crystal, symmetry, system, theory, result
ordered Cs₀.₅Rb₀.₅Cl, R-3m, -, r2SCAN+rVV10, calculated energy band gap 5.48 eV
Ac5Pt3, P63/mcm, -, r2SCAN+rVV10, ΔEf -0.90 eV per atom
NaCaScF₆, P-3, -, r²SCAN, D_calc 3.68 g/cm³; E_coh per atom 5.35 eV per atom
KB5O7(OH)2, P21/c, -, DD-r2SCANH, calculated energy band gap 10.66 eV
CrFeB₈, P2₁, -, GGA-PBE, volume per atom 7.3 A^3/atom
KLiMoO4, P63, -, an optimally tuned hybrid (PBE-based), tuned amount of Fock exchange in the short range 29.5 %; second central moment of the Wannier function used in the tuning procedure 3.03 Å²
UOI, P4/nmm, compare: mixture, RPBE against the same mixture, E_RPBE(compound) − E_RPBE(competing-phase mixture) 2 meV per atom
NbWNi₂B₂, P2₁/m, -, GGA-PBE, net spin moment 0.00 μ_B/atom
NaCu₃O₄, Pm-3n, compare: mixture, GGA-PBE, DFT-PBE atomic volume 10.30 A^3/atom; PBE formation energy -0.751 eV per atom; maximum atomic magnetic moment (PBE) 0.00 Bohr magnetons
RbBa₂Ta₃O₁₀, P4/mmm, -, HSE, calculated energy band gap 3.40 eV
LiAg₂IrF₆, R-3, -, r²SCAN, net spin moment 0.00 μ_B/atom
Fe₃Co₄Cu, Im-3m, -, r²SCAN, net spin moment 2.00 μ_B/atom